First-principles data

compound; symmetry; system; functional; remark; result
tetragonal Li₂KSbS₄; I4̄2m; -; GGA-PBEsol; -; CBM effective mass 0.63 m_e
tetragonal Hg₂SSe; I4̄2d; -; r²SCAN; without LO-TO splitting; highest phonon wavenumber at q = 0 (without LO–TO splitting) 259 1/cm
orthorhombic GaY₃O₆; Cmc2₁; at 8 GPa; HSE06; -; "maximum distance from Ga to its first-shell neighbors 1.856 Å; change in cell volume -4.734 %"
alpha′-InAg₃; Pm3̄m; shear strain of +3.6% between the [110] and [001] directions; r²SCAN; doubtful; total energy per atom referenced to zero strain 0.874 meV atom⁻¹
cubic Ba₃GeO₅; P4̄3m; -; SevenNet-l3i5 (machine-learned potential); -; "speed of sound (longitudinal, polycrystalline) 4.440 km s⁻¹; transverse wave speed cT in a polycrystalline solid 2.136 km s⁻¹; ΘD (elastic) 263.4 K"
monoclinic GeSiO₄; P2₁/c; -; r²SCAN; -; volume per atom 8.5 Å3/atom
LiFeCl4; Cmmm; -; HSE06; -; volume per atom 22.7 Å3/atom
orthorhombic AgPt₂Pd₂La; Imm2; -; HSE06; -; DOS within ~0.2 eV of EF 0.595 states/eV per atom
triclinic GaAlZn₃CdNa₂Se₈; P1; constrained to the Na₂CdZn₃AlGaS₈ lattice; GGA-PBEsol; -; "lowest ω_opt(Γ) (< 0 if imaginary) 26.97 1/cm; ε∞ (isotropic average) 6.798; orientationally averaged refractive index in the long-wavelength limit 2.607"
tetragonal AlGa₂P₂As; I4̄m2; -; GGA-PBEsol; -; "stiffness matrix element C13 58.72 GPa; stiffness matrix element C33 122.7 GPa; stiffness matrix element C44 60.02 GPa; νH 0.255; Vickers hardness HV from an empirical formula 7.118 GPa; speed of sound (longitudinal, polycrystalline) 5.995 km s⁻¹"
monoclinic GaAlS₂F₂; Pm; -; PET-MAD-S 1.6+D3(BJ) (machine-learned potential); -; "highest phonon frequency at q = 0 for the cell used in the calculation 821.3 1/cm; ΔE_mix vs. P3m1 GaSF and P3m1 AlSF -1.477 meV atom⁻¹"
monoclinic KRbSb₂F₈; C2; -; GGA-PBEsol; without LO-TO splitting; highest phonon wavenumber at q = 0 (without LO–TO splitting) 539 1/cm